wurtzite ZnO in P63mc, Ru on Zn's site, charge +2; r2SCAN; on-site force constant of Ru (softest direction): 19.8 eV/Å²; on-site force constant of Ru (intermediate direction): 38.4 eV/Å²; on-site force constant of Ru (stiffest direction): 38.4 eV/Å²